compound	symmetry	functional	formation energy per atom [eV per atom]
CdZrAg	P63/mmc	r2SCAN	-0.13